Within r2SCAN molecular dynamics, one impact of a neutral 50 eV Ar atom on aminated monoclinic HfO2(001), with 3.8 bridging NH2 and 3.8 bridging OH per nm², after adding 3.8 HF per nm² (incident along the normal, on a line that passes 0.12 Å from F 0.3 Å above the top and 1.94 Å from Hf 0.8 Å below the top, slab at 0 K, depths below the host's highest atom, negative above it) (remark: the total energy wasn't well conserved; one trajectory, not a mean) is found to have a projectile kinetic energy at 0.8 fs of 50.03 eV, a projectile kinetic energy at 5 fs of 50.01 eV, a projectile kinetic energy at 9.2 fs of 49.39 eV, a projectile kinetic energy at 13.4 fs of 43.67 eV, a projectile kinetic energy at 17.8 fs of 23.51 eV and a projectile kinetic energy at 18.8 fs of 18.93 eV.